Computed values

HSE06 run on baddeleyite-type hafnium oxide, complex formed by a sulfur-on-oxygen substitution and a tantalum-on-hafnium substitution, lowest-energy configuration for each charge state (remark: the supercell may bias an open shell's anisotropy; not checked against measurements) finished: P_min (q = 0), lowest principal value of the elastic dipole tensor P_ij (P > 0 for expansion) = -3.8 eV, intermediate eigenvalue of the elastic dipole tensor in charge state 0 (positive for lattice expansion) = 4.7 eV, maximum eigenvalue of the elastic dipole tensor P_ij for q = 0 (positive = expansive) = 19.3 eV
ωB97M-V//r2SCAN+rVV10 run on α-cristobalite SiO2(101) with 4.9 single Si-OH groups per nm², reaction O-WF5* + BH3 → O-WHF4* + BH2F (ligand swap with a co-reactant; following O-H* + WF6 → O-WF5* + HF; the grafted W is bonded to one O of the surface), surface cell area 1.63 nm² (remark: not checked against measurements; a higher saddle may lie on the way; a lower path may exist) finished: activation barrier, largest rise from a minimum to a saddle = 0.79 eV, energy of the transition state above the separated reactants = -0.03 eV, back-reaction barrier (largest minimum-to-saddle climb) = 0.47 eV, effective energy barrier including the desorption step (largest climb from any state to any later state) = 0.89 eV